r2SCAN predicts that rhombohedral SrBi2HfO6 (space group R3, No. 146) has a wavenumber of the most intense infrared band of 226 1/cm, an IIR of the strongest band of 1886 km/mol, a sum of IR intensities of 10287 km/mol and a highest longitudinal-optic (LO) polar mode frequency of 634 1/cm. r2SCAN gives monoclinic BaCrTeO6 (space group C2, No. 5) (at 300 K) a phonon thermal conductivity of 3.4 W m-1 K-1, a κL (isotopically pure) of 3.4 W m-1 K-1, a lattice thermal conductivity including grain-boundary scattering (100 nm grains) of 2.6 W m-1 K-1, a lattice thermal diffusivity of 1.6 mm²/s, a constant-volume heat capacity of 2.09 MJ/(m³ K) and a heat-capacity-weighted relative anharmonic linewidth (% of phonon frequency) of 3.0. r2SCAN predicts that C40 TaSi2 (at 600 K) (remark: metallic, and in good metals electrons carry most of the heat; by r2SCAN, their part is 25 W/(m K) at 300 K; the lattice part leaves out scattering by electrons, so may be too high) has a κ_lat (a axis) of 7.9 W m-1 K-1, a κph ∥ b of 7.9 W m-1 K-1 and a κL,c of 11 W m-1 K-1. r2SCAN gives monoclinic Na2P2S6 (space group P21/m, No. 11) a static dielectric constant κ of 6.5.